DFT results

| Crystal | Space group | System | Theory | Remark | Result |
|---|---|---|---|---|---|
| NaMnCl3 | R-3 | - | r2SCAN+rVV10 | - | magnetization M 1.00 μB/atom |
| ZrNiGe(010) surface | Pnma | 3.9-Å-thick slab | r2SCAN meta-GGA | - | mean distance to the closest neighbouring atom 2.457 Å; extent of the slab's atomic coordinates along the surface normal 2.452 Å; shortest interatomic contact 2.455 Å |
| rhombohedral BiAlO3 | - | Y-for-Bi substitution (Y(Bi)), 12.5% Y substitution | HSE06 hybrid DFT | - | lattice constant a 5.345 Å; length of lattice vector c 13.27 Å; average distance from the dopant site to its 6 nearest neighbors 2.361 Å; relative change in volume per atom -1.625 % |
| Sn3Si3N8 | C2 | Al-for-Si substitution (Al(Si)) (site 2 of 2), substitution level 1/6 | HSE06 hybrid DFT | doubtful: it includes the strain energy of another functional's geometry | energy of substitution 0.88 eV |